Calculated properties

Calculations on Ti2Al3 [P4/m, #83] with PET-OMat-S (machine-learned potential) yield a C44 of 104.8 GPa, a Poisson's ratio (Voigt–Reuss–Hill average) of 0.227, a polycrystalline longitudinal elastic wave velocity v_l of 7.393 km/s, a polycrystalline transverse sound velocity of 4.394 km/s and a θ_D from the mean sound velocity of 574.2 K.
Calculations on Sc2BiTe [C2/m, #12] with r2SCAN meta-GGA yield a lattice parameter along the a axis of 7.290 Å, a lattice parameter b of 4.209 Å, a lattice constant c of 7.286 Å, a mass per unit volume of 6.719 g/cc, an avg. NN distance r_NN of 2.970 Å and an average bond length from Te to its 6 closest atoms of 2.986 Å.
Calculations on neutral antisite Nb on the W sublattice (NbW) (site 3 of 3) in NbW3S3Se5 [P3m1, #156] (36-atom simulation cell, with respect to the elemental phases) with HSE06 hybrid DFT (remark: doubtful: it includes the strain energy of another functional's geometry) yield an E_f of -0.88 eV.
With PBEsol+D3, we obtain for a 2D slab of InSiTe3 [P-31m, #162] (2 ML) a computed direct band gap of 0.641 eV.
With HSE06 hybrid DFT, we obtain for AuPO4 [C2/c, #15] a computed E_gap (HOMO-LUMO) of 3.611 eV.
Calculations on a neutral Ti-on-Sn antisite (site 2 of 3) in TiSn3S2Se6 [P3m1] (36-atom cell, from the pure elements) with rVV10 yield an E_f of -1.97 eV.
Calculations on a 2D slab of Hf2PtS3Se3 with HSE06 hybrid DFT yield an electron affinity χ of 4.52 eV.
Calculations on a Sc dopant on a Ti site (ScTi) in TiRhCu4 [F-43m, #216] (sublattice concentration 1/4) with r2SCAN meta-GGA yield a substitution energy of -0.53 eV.
With HSE06 hybrid DFT, we obtain for neutral antisite Pt on the Ag sublattice (PtAg) in PtPd2Ag3 [P-3m1, #164] (36-atom simulation cell, with respect to the elemental phases) (remark: doubtful: it includes the strain energy of another functional's geometry) an E_f of 0.21 eV.
Calculations on GeCr2VSe6 [R3, #146] with BEEF-vdW yield a magnetization M of 0.73 μ_B/atom.
Calculations on Sr3GeN3 [R-3, #148] with HISS (remark: doubtful) yield a computed largest energy gap near the Fermi level of 1.064 eV.
With HSE06 hybrid DFT, we obtain for a (101)-oriented surface of Ru4FeIr4 [I4/mmm, #139] (10.2 Å thin film) a computed electronic band gap of 0.00 eV.
With r2SCAN meta-GGA, we obtain for a Ga dopant on a B site (GaB) in Ba3Pt7B2 [C2/m, #12] (sublattice concentration 1/6) a lattice parameter along the a axis of 9.919 Å, a lattice parameter b of 5.733 Å, a lattice constant c of 8.652 Å, an average distance from the impurity site to the 6 nearest atoms of 2.448 Å and a lattice volume change on a per-atom basis of 2.182 %.
Calculations on MgPd2Ag6 [C2/m, #12] with DFT (PBEsol) yield a volume of 16.1 A^3/atom.
Calculations on a (10-10)-oriented surface of Sc3NiAl5 [P-62m, #189] (5.8 Å thin film) with SG4 yield an electronic density of states near the Fermi level (within about 0.2 eV) of 1.043 states/eV per atom.
With DFT-LDA, we obtain for a La dopant on a Mo site (LaMo) in layered hexagonal MgMoN2 (sublattice concentration 1/8) (remark: doubtful) a total spin moment per cell of 0.000 Bohr magnetons and a maximum atom-resolved spin moment of 0.000 Bohr magnetons.
With DFT (PBEsol), we obtain for a neutral Br vacancy (VBr) (site 6 of 6) in RbAg3Br6 [P1, #1] (30-atom host supercell) an average outward relaxation of the first-neighbor shell around the defect of -0.006 Å and a maximum host-atom displacement of 2.340 Å.
With HSE12, we obtain for a (110)-oriented surface of Ni4ZnAl3 [P4/mmm, #123] (4.0 Å thin film) (remark: doubtful: it includes the strain energy of another functional's geometry) an E_surf of 1.78 J/m^2.
With DFT (PBEsol), we obtain for a neutral Ge vacancy (VGe) (site 3 of 6) in Sn3Ge7Si2 [C2, #5] (36-atom simulation cell, with respect to the elemental phases) an E_f of 2.30 eV.
Calculations on LaAgOSe [P4/nmm, #129] with DFT-LDA (remark: without LO-TO splitting) yield a highest optical phonon frequency at Γ of 446 1/cm.
Calculations on BaMg2PtAg [Fmm2, #42] with HSE06 hybrid DFT yield a volume of 25.0 A^3/atom.
Calculations on a (100)-oriented surface of Rb3AuSn4 [Pmmn, #59] (17.7 Å thin film) with DFT (PBEsol) yield a VBM depth below vacuum of 3.09 eV.
Calculations on a film, in (11-20) orientation, of PdAgSn2 (thickness t ≈ 10 Å) with r2SCAN meta-GGA yield a workfunction of 4.51 eV.
With DFT (PBEsol), we obtain for a (110)-oriented surface of Mn3Fe3Ni4 [P4/mmm, #123] (3.5 Å thin film) an E_surf of 2.71 J/m^2.